HSE06 hybrid DFT run on zinc cadmium mercury selenide (Zn₂Cd₂HgSe₅) (P3m1, No. 156) finished: computed smallest direct gap = 0.929 eV
SCAN run on Ge₄Se₃Te (Pm, No. 6), -3% isotropic strain within the (001) plane (remark: doubtful: the gap is so narrow that the bands may be crossed or inverted) finished: computed smallest direct gap = 0.760 eV
DFT-LDA run on ScPbPBr2 (P-6m2), on the lattice of ScPbPI2 finished: computed smallest direct gap = 1.118 eV
DFT (PBEsol) run on rutile-type ZnF₂, (001)-plane biaxial strain: +2.4%, cell clamped out of plane finished: computed smallest direct gap = 3.425 eV; vs experiment: unstrained ZnF2 (P42/mnm): band gap = 7.0 eV